Q: What does DFT (r2SCAN) give for rock-salt LaP in Fm-3m?
A: The density is 5.04 g/cm³, the energy above competing phases is -235 meV/atom and the cohesive energy is 5.48 eV/atom.
When LaP (Fm-3m) is measured, the density is 5.22 g/cm³ and the cohesive energy is 1050 kJ/mol, or 5.441 eV per atom (heats of formation).

Q: What does DFT (r2SCAN) give for ZnSnTeO₆ in P312?
A: The density is 6.43 g/cm³ and the cohesive energy is 4.07 eV/atom.

Q: What does DFT (r2SCAN) give for CaMgS₂ in I4₁/amd?
A: The density is 2.60 g/cm³, the energy above competing phases is 47 meV/atom and the cohesive energy is 4.45 eV/atom.

Task: estimate the DFT (r2SCAN) result for Ba₆Mg₂MnHfMo₂O₁₈ in Immm.
Answer: density 6.60 g/cm³, energy above competing phases 34 meV/atom and cohesive energy 5.86 eV/atom

Q: What does r²SCAN+rVV10 give for KTi₁₂Sn₂Bi₄Sb₈ in Pmm2?
A: The density is 6.55 g/cm³, the energy above competing phases is 94 meV/atom, the cohesive energy is 4.08 eV/atom and the states at Fermi level is 0.56 per eV per atom.

Q: What does DFT (r2SCAN) give for Rb₃TlCu₂Nb₂O₂Te₆ in P1̄?
A: The density is 4.86 g/cm³, the energy above competing phases is 46 meV/atom and the cohesive energy is 3.83 eV/atom.

Q: What does DFT (r2SCAN) give for MnCo₂Zn in Fm3̄m?
A: The density is 8.43 g/cm³, the cohesive energy is 3.53 eV/atom and the states at Fermi level is 0.49 per eV per atom.

Q: What does r²SCAN+rVV10 give for Ba2MgCl6 in P-3?
A: The density is 3.74 g/cm³, the energy above competing phases is 15 meV/atom and the cohesive energy is 4.32 eV/atom.

Task: estimate the DFT (LDA) result for Sc6Cu16Si7 in Fm-3m.
Answer: density 6.54 g/cm³, energy above competing phases 5 meV/atom and states at Fermi level 0.36 per eV per atom

Q: What does r²SCAN+U give for CsNaMnAs₂O₆ in Pc?
A: The density is 3.43 g/cm³ and the energy above competing phases is 103 meV/atom.

Q: What does vdW-DF-cx give for germanium disulphide-II?
A: The density is 3.28 g/cm³ and the energy above competing phases is -80 meV/atom.
As measured, GeS2 (orthorhombic, Fdd2) has a density of 3.01 g/cm³.

Task: estimate the r²SCAN+U result for scheelite-type SrMoO4 in I41/a.
Answer: density 4.69 g/cm³ and energy above competing phases -251 meV/atom
Measurements on it find a density of 4.662 g/cm³ (298 K).

Task: estimate the DFT (r2SCAN) result for Ta₃O₇I in Cmcm.
Answer: density 7.39 g/cm³, energy above competing phases 24 meV/atom and cohesive energy 6.89 eV/atom

Q: What does DFT (r2SCAN) give for BiAlO3 in Pmc21?
A: The density is 7.92 g/cm³, the energy above competing phases is 52 meV/atom and the cohesive energy is 5.14 eV/atom.
When BiAlO3 (perovskite, R3c) is measured, the density is 8.201 g/cm³ (from unit-cell volume).

Q: What does DFT (r2SCAN) give for Na₂BiCu₄O₈ in I4/mmm?
A: The density is 5.14 g/cm³, the energy above competing phases is 119 meV/atom, the cohesive energy is 3.78 eV/atom and the states at Fermi level is 0.10 per eV per atom.

Task: estimate the DFT (r2SCAN) result for Sc3Ru4Al12 in P63/mmc.
Answer: density 4.74 g/cm³, energy above competing phases 13 meV/atom, cohesive energy 4.91 eV/atom and states at Fermi level 0.44 per eV per atom

Task: estimate the r²SCAN+U+rVV10 result for dinickel orthosilicate spinel.
Answer: density 5.36 g/cm³ and energy above competing phases -17 meV/atom
Measurements on Ni2SiO4 (Fd-3m) find a density of 5.348 g/cm³ (γ (spinel), 296 K, X-ray diffraction).

Q: What does DFT (r2SCAN) give for Mg₂Pd₆Si in Fm3̄m?
A: The density is 8.22 g/cm³, the energy above competing phases is 69 meV/atom, the cohesive energy is 4.21 eV/atom and the states at Fermi level is 0.16 per eV per atom.

Task: estimate the DFT (r2SCAN) result for L21 Pd₂HfSn.
Answer: density 12.03 g/cm³, energy above competing phases 58 meV/atom, cohesive energy 5.17 eV/atom and states at Fermi level 0.37 per eV per atom

Q: What does optB86b-vdW give for TlRu₁₁O₄₄(IO₃) in P1?
A: The density is 3.80 g/cm³ and the energy above competing phases is 38 meV/atom.

Q: What does DFT (r2SCAN) give for CuSc₅S₈ in F4̄3m?
A: The density is 3.06 g/cm³, the energy above competing phases is 40 meV/atom and the cohesive energy is 5.36 eV/atom.

Task: estimate the DFT (r2SCAN) result for TbRuAsO in P4/nmm.
Answer: density 8.88 g/cm³, energy above competing phases -52 meV/atom and states at Fermi level 0.23 per eV per atom

Q: What does DFT (r2SCAN) give for Ni8RuPt7 in P4/mmm?
A: The density is 15.38 g/cm³, the energy above competing phases is 32 meV/atom, the cohesive energy is 5.29 eV/atom and the states at Fermi level is 1.10 per eV per atom.

Q: What does DFT (r2SCAN) give for Mg2Ir2Zn in Immm?
A: The density is 9.80 g/cm³, the energy above competing phases is 75 meV/atom, the cohesive energy is 4.14 eV/atom and the states at Fermi level is 0.44 per eV per atom.

Task: estimate the DFT (r2SCAN) result for Na₈Mg₂In₄SnGeTeSe₄S₁₁ in P1.
Answer: density 3.30 g/cm³, energy above competing phases 32 meV/atom and cohesive energy 3.37 eV/atom

Q: What does DFT (r2SCAN) give for Th2RhP in Cmcm?
A: The density is 10.17 g/cm³, the energy above competing phases is 80 meV/atom, the cohesive energy is 6.47 eV/atom and the states at Fermi level is 0.67 per eV per atom.

Q: What does DFT (r2SCAN) give for Li₇Ta₇WO₂₄ in R3?
A: The density is 7.45 g/cm³, the energy above competing phases is 5 meV/atom and the cohesive energy is 6.54 eV/atom.

Q: What does DFT (r2SCAN) give for Mg₂Ir₂Ga in I4/mmm?
A: The density is 10.78 g/cm³, the energy above competing phases is 73 meV/atom, the cohesive energy is 4.55 eV/atom and the states at Fermi level is 0.16 per eV per atom.

Q: What does DFT (r2SCAN) give for Ag₅Nb₈O₂₄ in P2/m?
A: The density is 4.88 g/cm³, the energy above competing phases is 96 meV/atom, the cohesive energy is 5.76 eV/atom and the states at Fermi level is 0.14 per eV per atom.

Q: What does r²SCAN+rVV10 give for La₃CS₂ in I4/mmm?
A: The density is 5.65 g/cm³, the energy above competing phases is 83 meV/atom, the cohesive energy is 6.10 eV/atom and the states at Fermi level is 0.37 per eV per atom.

Q: What does rev-vdW-DF2 give for PdPt2RhSe4I2F2 in P1?
A: The density is 6.92 g/cm³, the energy above competing phases is 71 meV/atom and the states at Fermi level is 0.25 per eV per atom.

Task: estimate the r²SCAN+rVV10 result for SrMg₂N₂ in P3̄m1.
Answer: density 3.83 g/cm³, energy above competing phases -42 meV/atom and cohesive energy 3.96 eV/atom